{"formula": "methylated amorphous SiO2 with 2.8 Si-CH3/nm² and 1.4 OH/nm² (model of SiOCH)", "case": "reaction Hthd → thd* + H* (by O-H scission, opening one of the surface's Si-O bonds; Hthd = 2,2,6,6-tetramethyl-3,5-heptanedione (enol)), lateral cell area 1.45 nm², under 10 Pa of gas", "xc": "transition-state theory on r2SCAN+rVV10", "remark": "this method missed its lab check on sticking probabilities; one patch of a glass that a learned potential made; the product can fall back, so it assumes a further step that takes 1 s; the slab may have a lower form; with estimated vibrations", "log10 of net reaction events per site per second at 150 °C, disregarding competing reactions": -16.6, "log10 of net reaction events per site per second at 250 °C, disregarding competing reactions": -16.5, "log10 of net reaction events per site per second at 350 °C, disregarding competing reactions": -16.4, "log10 of net reaction events per site per second at 450 °C, disregarding competing reactions": -16.4}